Calculated properties

crystal & symmetry & system & method & remark & result \\
\hline
Cu & Fm$\bar{3}$m & free-standing (111) slab, 0.62 nm thick,, 3 atomic layers, with 9 F atoms/nm² adsorbed in an ordered layer on the top face & RPBE on rescaled r²SCAN geometries & not checked against measurements & [E(slab + n F) − E(slab) − (n/2) E(F$_2$)]/n without ZPE -2.44 eV \\
Si(100)-2×1:H, with a single H on every dimer atom & - & reaction Si-H* + Mo(C6H6)2 → Si-Mo(C6H6)(C6H6·H)*, 1.18 nm² cell & r²SCAN+rVV10 & this method missed its lab check on barriers; a lower path may exist; a structure isn't fully relaxed & TS energy relative to separated reactants 1.57 eV \\
Ag(111) with a terrace Br density of 0.9 per nm² & - & etch step *Ag + *Br → AgBr(g) (the Ag is an adatom, and takes Br from the terrace), 1.15 nm² cell & r²SCAN+rVV10 & the saddle may be that of another motion & interatomic Ag-Br distance in the activated complex (bond made by the reaction) 3.57 Å; Ag–Br separation at the saddle point (shortest of 3 bonds broken in the reaction) 2.70 Å; Ag–Br separation at the saddle point (longest of 3 bonds broken in the reaction) 3.28 Å; lower bound on the magnitude of the transition-state imaginary frequency 39 1/cm \\
C16 CuAl$_2$ & - & Mg at the Al position & DFT (r2SCAN) & not checked against measurements & relaxation volume ΔV$_{rel}$ 4.0 Å³; dE_f/dε for biaxial strain in the (001) plane, tension positive -50 meV/%; slope of defect formation energy vs. axial tensile strain, uniaxial stress in the [100] direction -16 meV/% \\
InAl7N8 & Cm & Ag on In's site, an ordered alloy & hybrid DFT (HSE06) & - & PL FWHM (300 K, electron capture, initial charge -1) 0.50 eV \\
gas-phase reaction Ru(PhEt)(tBu-dad) → Ru(PhEt) + tBu-dad & - & PhEt: ethylbenzene, tBu-dad: 1,4-di-tert-butyl-1,4-diazabutadiene & a collision-limit estimate on ωB97M-V//PBE0-D3(BJ) & not checked against measurements; the functionals disagree widely & upper limit of log10 k∞ (k∞ in s⁻¹) at 200 °C -12.1; upper limit of log10 k∞ (k∞ in s⁻¹) at 300 °C -6.2; upper limit of log10 k∞ (k∞ in s⁻¹) at 400 °C -2.1 \\
a-InGaZnO (In:Ga:Zn = 2:1:2) & - & O atom (bonded to 1 In, 1 Ga and 2 Zn; 3.11 Å from the defect) at interstitial H (charge -1; as H on metal; nearest metals Zn at 1.6 Å, Ga at 1.8 Å, In at 3.0 Å, Zn at 3.5 Å and In at 3.5 Å) & HSE06 on r²SCAN geometries & such values missed their lab check; a learned potential made the glass; usually not the lowest form at this charge; includes a lasting rearrangement of the glass & ¹⁷O NMR quadrupolar coupling parameter C_Q -1.74 MHz \\
bare β-Si3N4(0001) & - & surface Si atom (bonded to 3 N, and to Cl of the adsorbate; 0.2 Å below the adsorbate-free surface's top heavy atom) beside the adsorbed product of the step HfCl4 → HfCl3* + Cl*, coverage 0.67 per nm² & r²SCAN+rVV10 & the surface is metastable, as it has a lower form; the product may have lower forms & length of the shortest silicon–nitrogen bond 1.63 Å; largest bond length d(Si–N) 1.79 Å; length of the Si-Cl bond to the adsorbed species 2.06 Å \\